Simulation summary

Within PW91, the half-Heusler NiHfSi (110) surface (6.1 Å film) (remark: doubtful: it includes the strain energy of another functional's geometry) is found to have a surface energy of 2.5 J/m2.

the α-quartz-type beryllium fluoride (0001) surface (8.8 Å film) was studied in SevenNet-l3i5+D3(BJ) (machine-learned potential), where its surface energy equals 0.9 J/m2.